RaAlInBr6 in R3 | rVV10 | energy of mixing ΔE_mix (reference states: RaIn2Br6 and RaAl2Br6, both in space group R3) -9.491 meV per atom